According to r²SCAN+rVV10, an inhibitor layer of chlorotrimethylsilane (bound by SiMe3Cl → SiC3H8Cl* + ½ H2) on clean Ru(0001) (1.57 nm² surface unit cell) (remark: this method missed its lab check on layers' densities and losses; a denser layer of further products may form; a molecule has in effect broken; another form might fill its gaps) has an incremental reaction energy per molecule from 0.6 to 1.9 molecules per nm² of -1.36 eV.
At the rev-vdW-DF2//r²SCAN+rVV10 level, an inhibitor layer of hexanethiol (bound by HexSH → C6H13S* + ½ H2) on clean TiN(100) surface (1.78 nm² surface unit cell) (remark: r2SCAN+rVV10 missed its lab check on layers' densities and losses; its electronic state is in doubt) shows an incremental reaction energy per molecule from 5.6 to 6.2 molecules per nm² of 0.60 eV.